Calculated properties

* orthorhombic Ba5In4S7Te4 (Imm2), temperature: 300: HSE phonon thermal conductivity in the direction of highest conductivity at 300 K from HSE06 Boltzmann transport calculations 1.88 W/mK, average lattice thermal conductivity without isotope scattering at 300 K from the Boltzmann transport equation using HSE06 1.09 W/mK, fraction of the scattering of heat-carrying phonons arising from four-phonon (4ph) processes in an HSE06 Boltzmann transport calculation at 300 K 14.6 %, phonon mean-free-path at a normalised accumulated thermal conductivity of 0.5 at 300 K (Peierls–Boltzmann equation, HSE06) 15.6 nm, aa component of the lattice thermal conductivity tensor at 300 K (phonon Boltzmann equation, DFT-HSE06) 1.88 W/mK, HSE06-BTE κl ∥ b at 300 K 0.59 W/mK
* NiFe2Ti3(PO4)6 (R3): r2SCAN+U computed E_gap 1.81 eV
* Pd5Ge2 (C2/c): r2SCAN with the coupling to phonons r2SCAN electronic specific heat coefficient γ, including any spin-orbit correction 7.41 mJ/(mol K²)
* monoclinic LaMoN3 (C2/c), temperature: 300, mass of: La, mass: 88.9: Boltzmann equation in the hybrid HSE06, with La's mass set to 88.9 average lattice thermal conductivity at 300 K from the Boltzmann transport equation (HSE06, mass of one element changed) 3.99 W/mK, largest eigenvalue of the κl tensor at 300 K (Peierls–Boltzmann equation, HSE06, mass of one species rescaled) 5.57 W/mK, HSE06 Boltzmann-transport lattice thermal conductivity κl along the poorest-conducting direction at 300 K after mass substitution on one element 2.92 W/mK, κL,max/κL,min at 300 K (HSE06 phonon BTE, mass of one element altered) 1.91, HSE06-BTE mean phonon thermal conductivity κph at 300 K with no isotope disorder and the mass of one element substituted 4.01 W/mK, phonon ⟨Γ/ω⟩ at 300 K (HSE06, BTE, modified mass for one element) 2.20 %
* tetragonal Cu2PS4 (I-42m): r²SCAN computed E_gap 0.00 eV
* Ca3FeRhO6 (R-3c), temperature: 300: r²SCAN (remark: without scattering by spins) r2SCAN Boltzmann-transport lattice thermal conductivity κl along the best-conducting direction at 300 K 5.52 W/mK, direction-averaged phonon thermal conductivity of the isotopically pure crystal at 300 K from the Boltzmann transport equation with r2SCAN 4.02 W/mK, κL along a at 300 K (BTE, r2SCAN) 3.25 W/mK, κph(300 K) parallel to b from the Peierls–Boltzmann equation at the r²SCAN level 3.25 W/mK, lattice thermal conductivity κL in the c direction at 300 K from the phonon BTE with the r2SCAN functional 5.52 W/mK
* orthorhombic PbSSc3(1 3 0) surface (Cmcm): r²SCAN surface energy γ 0.81 J m-2
* trigonal Al2Fe3Ge (P-3m1), double counting: fixed, bands: r2scan, kelvin: 600: r2SCAN+DMFT at 600 K with a fixed double counting sensitivity of the electrical resistivity to a factor-of-ten decrease in the assumed scattering rate 71 %
* tetragonal HfN2Ta (P4/mmm): r2SCAN, for the best-conducting or the mean polarisation (remark: above a zero of ε1 at 4.10 eV that is too damped to count) Epl of the lowest plasmon mode (best-conducting or average polarization) 19.30 eV
* rhombohedral BaLaMgO6Ru (R3): r²SCAN mean atomic volume 12.7 Å³/atom
* monoclinic Zr2(PO4)2(SO4) (zirconium phosphate sulfate) (Pc): r²SCAN r2SCAN electronic dielectric constant 2.90
* tetragonal As2Pd4Sr(2 0 1) surface (P4_2/mnm): r²SCAN work function 3.95 eV
* Sc3Te2Se2 (C2/m): r2SCAN+rVV10 mean atomic volume 25.0 Å³/atom
* CdZn4Se5 (I-4m2): r2SCAN+rVV10 volumetric mass density 5.43 g/cc, decomposition energy ΔEd (compound minus competing phases) 9 meV atom⁻¹, crystal binding energy relative to isolated atoms 2.96 eV per atom
* kesterite AgCuSe4SnZn: HSE phonon thermal conductivity in the direction of highest conductivity at 300 K from HSE06 Boltzmann transport calculations 2.46 W/mK
* Mg3MnSe4 (P-43m): r2SCAN+rVV10 volumetric mass density 3.57 g/cc, decomposition energy ΔEd (compound minus competing phases) 33 meV atom⁻¹, crystal binding energy relative to isolated atoms 3.77 eV per atom
* monoclinic Gd2MoO6: r²SCAN lowest optic-mode frequency ω_opt,min 74 cm^-1
* hexagonal BaGa2O4 (barium gallate) (P6_3): r²SCAN mean atomic volume 15.7 Å³/atom
* orthorhombic B4HfMg (Immm): r²SCAN ΔHf -0.58 eV per atom
* orthorhombic Ga4LaRh (Cmcm): anisotropic Eliashberg theory in r2SCAN Tc (anisotropic Eliashberg, r2SCAN, any SOC correction included) 0.4 K
* monoclinic Cd3STe2 (Cc), temperature: 300: r²SCAN r2SCAN Boltzmann-transport lattice thermal conductivity κl along the best-conducting direction at 300 K 3.90 W/mK, direction-averaged phonon thermal conductivity of the isotopically pure crystal at 300 K from the Boltzmann transport equation with r2SCAN 3.61 W/mK, relative weight of four-phonon processes in the scattering of heat-conducting phonons at 300 K (r2SCAN Boltzmann transport) 20.7 %, Λ50 at 300 K (phonon BTE, r2SCAN) 172.5 nm, κL along a at 300 K (BTE, r2SCAN) 3.66 W/mK, κph(300 K) parallel to b from the Peierls–Boltzmann equation at the r²SCAN level 3.33 W/mK
* monoclinic Ag2CdSSe3Si (Cm): HSE computed minimum vertical gap between the valence and conduction bands 1.59 eV
* PbIn2Te4 (Cccm), (010) surface: r2SCAN+rVV10 surface energy γ 0.27 J m-2
* orthorhombic NSiV3 (Cmcm): r²SCAN incompressibility 237 GPa